Simulation summary

Compound  Symmetry  System  Functional  Result
cementite-type Pd3P  -  (101) surface plane  the study of adsorption in HSE06 (starting from r2SCAN's structures)  adsorption energy of OH by HSE06 0.30 eV; adsorption energy of O by HSE06 0.79 eV; adsorption energy of O less that of OH by HSE06 0.49 eV
CdAu2SnTe2Se2  C2, No. 5  -  a search for surface states (r2SCAN+rVV10)  computed reach of empty surface states into the gap 0.02 eV; computed reach of filled surface states into the gap 0.08 eV; computed part of the gap that surface states fill 0.09 eV